Relaxed structures from a DFT study of F on O's site next to Mg on Ti's site in TiO2 (I41/amd)

They can include metastable forms, forms that only their symmetry keeps from distorting, and reference structures, such as a clean host or a free molecule. Many lattices were held, and may come from another functional. Learned potentials proposed many of the starting structures, and made any amorphous part.

A supercell with the defect (1 F, 1 Mg, 107 O and 53 Ti atoms, net moment 1 μB), relaxed in HSE06:
162
Lattice="-3.7775 7.5551 9.5809 -7.5551 3.7775 -9.5809 -13.2214 -1.8888 4.7904" pbc="T T T"
O -11.301 2.817 -6.391
O -7.538 2.819 -6.407
O -15.048 2.834 -6.337
Ti -13.134 2.839 -5.967
Ti -9.405 2.807 -5.986
Ti -5.649 2.834 -5.984
O -13.193 4.725 -5.567
O -9.431 4.691 -5.584
O -16.97 2.834 -3.986
O -13.221 2.841 -3.997
O -9.426 2.827 -4.013
O -5.674 2.831 -4.009
O -9.439 6.585 -4.036
Ti -17.002 4.71 -3.594
Ti -13.226 4.726 -3.592
Ti -9.441 4.732 -3.587
O -15.113 4.73 -3.174
O -11.334 4.743 -3.185
O -7.55 4.722 -3.175
O -16.99 0.938 -1.607
O -13.206 0.905 -1.598
O -9.471 0.904 -1.602
O -5.708 0.944 -1.6
O -1.959 0.943 -1.55
O -20.77 4.69 -1.627
O -17 4.725 -1.612
O -5.672 4.723 -1.614
O -13.225 4.763 -1.619
O -9.441 4.762 -1.625
O -13.23 8.523 -1.616
O -9.442 8.526 -1.627
Ti -3.873 0.947 -1.18
Ti -15.11 0.951 -1.193
Ti -7.596 0.951 -1.186
Ti -11.346 1.114 -1.197
Ti -18.887 4.719 -1.197
Ti -15.113 4.73 -1.2
Ti -7.557 4.734 -1.197
Ti -11.338 4.811 -1.211
Ti -11.338 8.537 -1.205
O -18.878 2.829 -0.779
O -15.088 2.834 -0.784
O -7.591 2.837 -0.781
O -3.809 2.833 -0.779
O -11.336 2.916 -0.832
O -18.912 6.611 -0.784
O -15.117 6.616 -0.781
O -7.551 6.621 -0.779
O -11.333 6.653 -0.79
O -11.337 10.407 -0.788
O -11.33 1.034 0.705
O -3.803 0.943 0.79
O -15.133 0.952 0.786
O -7.55 0.952 0.787
O -18.882 4.72 0.774
O -15.117 4.726 0.775
O -7.546 4.732 0.775
O -11.328 4.761 0.761
O -15.108 8.497 0.781
O -11.321 8.517 0.772
Ti -18.889 2.831 1.198
Ti -15.111 2.836 1.201
Ti -11.331 2.823 1.201
Ti -7.555 2.842 1.198
Ti -3.778 2.836 1.199
Ti -22.665 6.628 1.199
Ti -18.889 6.609 1.198
Ti -15.108 6.611 1.197
Ti -11.325 6.615 1.206
Ti -7.544 6.623 1.198
Ti -15.111 10.384 1.193
Ti -11.324 10.398 1.196
O -17.003 2.84 1.62
O -5.672 2.847 1.618
O -13.229 2.856 1.615
O -9.438 2.862 1.618
O -20.769 6.594 1.617
O -16.996 6.608 1.619
O -13.22 6.62 1.616
O -9.434 6.625 1.621
O -13.213 10.385 1.616
O -15.115 2.825 3.179
O -11.332 2.818 3.165
O -7.553 2.826 3.18
O -3.778 2.806 3.167
O -18.883 6.622 3.177
O -15.107 6.601 3.173
O -11.328 6.606 3.172
O -7.549 6.61 3.181
F -11.335 -0.943 3.278
Ti -13.397 -0.934 3.578
Ti -9.275 -0.941 3.581
Ti -17.007 2.83 3.594
Ti -13.224 2.822 3.59
Ti -9.441 2.83 3.591
Ti -5.664 2.834 3.591
Ti -1.886 2.756 3.573
Ti -20.774 6.62 3.591
Ti -16.997 6.609 3.589
Ti -13.223 6.594 3.587
Ti -9.44 6.604 3.593
Ti -5.668 6.61 3.596
O -13.228 0.936 3.998
O -9.437 0.937 4.009
O -17.005 4.723 4.01
O -13.213 4.716 4.004
O -9.442 4.72 4.01
O -5.641 4.726 4.005
O -20.768 8.51 4.013
O -16.976 8.495 4.021
O -13.205 8.485 4.011
O -9.438 8.496 4.018
O -13.235 -0.943 5.585
O -17.016 2.831 5.569
O -13.203 2.823 5.559
O -9.455 2.832 5.565
O -5.688 2.84 5.564
O -20.767 6.617 5.567
O -16.979 6.607 5.573
O -13.249 6.6 5.566
O -9.463 6.605 5.571
O -5.691 6.607 5.574
Ti -13.211 0.929 5.985
Ti -16.984 4.724 5.981
Ti -13.236 4.716 5.978
Ti -9.456 4.712 5.989
Ti -5.672 4.721 5.99
Ti -20.77 8.514 5.987
Ti -16.984 8.492 5.981
Ti -13.236 8.495 5.977
Ti -9.454 8.493 5.98
O -15.112 0.934 6.389
O -11.327 0.938 6.403
O -15.111 4.643 6.366
O -18.881 4.727 6.417
O -11.344 4.716 6.415
O -7.568 4.717 6.41
O -3.787 4.709 6.403
O -22.652 8.511 6.41
O -18.875 8.5 6.42
O -11.352 8.495 6.419
O -7.588 8.495 6.434
O -15.113 8.568 6.374
O -9.457 4.719 7.969
O -16.982 4.761 7.974
O -13.241 4.758 7.971
Ti -15.112 4.561 8.38
Ti -11.338 4.72 8.386
Ti -7.564 4.723 8.381
O -15.115 6.614 8.604
O -15.106 2.759 8.746
O -18.883 6.612 8.82
O -11.348 6.61 8.822
O -7.591 6.608 8.812
O -15.113 4.639 10.282
O -11.317 4.715 10.364
Ti -18.884 6.611 10.773
Mg -15.113 6.614 10.779
Ti -11.344 6.61 10.775
O -9.426 6.607 11.229
O -17.081 6.616 11.275
O -13.147 6.608 11.28
